DFT results

unsupported 8-cation-layer (011) slab cleaved from ferroelectric o-HfO2 (Pca21), polar axis ∥ c, surface O-to-Cl exchange (2 Cl per O) at a coverage of 1 exchanged O per 37 Å² on each face by r²SCAN+rVV10 (remark: not checked against measurements; it may have no barrier to the lower form; only metastable; the k-mesh can miss a band edge) -> ionisation energy of the positively polarised face 6.97 eV, IP on the negative side of the polarization 8.36 eV, electron affinity of the positive polar surface 3.79 eV, E_ea (negatively polarised face) 5.18 eV, calculated band-gap energy (counting any surface states) 3.18 eV
freestanding (001)-oriented monoclinic ZrO2 (P21/c) thin film with a thickness of 6 cation layers, with 1 adsorbed NH3 per face in a 27 Å² surface unit cell by r²SCAN+rVV10 (remark: not checked against measurements; sensitive to the arrangement of H; the k-mesh can miss a band edge) -> ionisation energy (mean of both faces) 6.01 eV, E_ea averaged over the two sides 2.31 eV, calculated band-gap energy (counting any surface states) 3.70 eV
unsupported 8-cation-layer (101) slab cleaved from ferroelectric o-Hf0.5Zr0.5O2 (Pca21), polar axis along c, alternating Hf and Zr planes, 1 OH⁻ adsorbed on the positive surface and 1 H⁺ on the negative surface per 37 Å² cell by r²SCAN+rVV10 (remark: not checked against measurements; sensitive to the arrangement of H; the k-mesh can miss a band edge) -> ionisation energy of the positively polarised face 6.26 eV, IP on the negative side of the polarization 6.11 eV, electron affinity of the positive polar surface 1.88 eV, E_ea (negatively polarised face) 1.73 eV, calculated band-gap energy (counting any surface states) 4.38 eV